Calculated properties

According to GGA-PBE, Hf5Zr3Si8 [C2] has a DOS within ~0.4 eV of E_F of 0.319 states/eV per atom.
According to GGA-PBEsol, HfZrN2 [P-3m1] has a DOS within ~0.4 eV of E_F of 0.256 states/eV per atom and a total energy with respect to the P-6m2 configuration with 25% unlike-atom pairs of -0.012 meV/atom.
According to r2SCAN+D3(BJ), trigonal Mo1 S2 Se2 Ta1 [No. 156] has a DOS within ~0.4 eV of E_F of 0.321 states/eV per atom.
According to vdW-DF-cx, TaMo5N6 [P-6m2] has a DOS within ~0.4 eV of E_F of 0.501 states/eV per atom.
According to PW91, orthorhombic Hg1 In1 O1 [No. 47] (under an applied pressure of 15 GPa) has a DOS within ~0.4 eV of E_F of 0.351 states/eV per atom.
According to GGA-PBEsol, orthorhombic Ag12 Sb1 Sn3 [No. 25] (+1.6% [001] uniaxial strain) has a DOS within ~0.4 eV of E_F of 0.261 states/eV per atom, a strain energy per atom of 0.825 meV/atom and an applied uniaxial stress (σ > 0 for tension) of 0.872 GPa.
At the r²SCAN level, trigonal C1 Hf6 N5 [No. 164] (+0.5% [1-100] uniaxial strain) shows a DOS within ~0.4 eV of E_F of 0.264 states/eV per atom, a strain energy per atom of 0.319 meV/atom and an applied uniaxial stress (σ > 0 for tension) of 1.960 GPa.
At the rVV10 level, trigonal As3 Ga3 N4 Sb2 [No. 156] (under an applied pressure of 2 GPa) shows a DOS within ~0.4 eV of E_F of 0.359 states/eV per atom.
At the r2SCAN+D3(BJ) level, monoclinic ordered WS0.75Te1.25 [No. 6] (+2% [010] uniaxial strain, lateral dimensions fixed) shows a DOS within ~0.4 eV of E_F of 0.225 states/eV per atom, a strain energy per atom of 4.626 meV/atom and an applied uniaxial stress (σ > 0 for tension) of 3.010 GPa.
At the rev-vdW-DF2 level, InB5N4As2 [Cm] (on the lattice of InB5N4P2) shows a DOS within ~0.4 eV of E_F of 0.247 states/eV per atom.
At the r2SCAN+rVV10 level, orthorhombic Nb1 S8 W3 [No. 25] (+2.4% [001] uniaxial strain) shows a DOS within ~0.4 eV of E_F of 0.213 states/eV per atom.
According to revPBE, orthorhombic Si8 Ti4 V1 Zr3 [No. 25] has a DOS within ~0.4 eV of E_F of 0.596 states/eV per atom.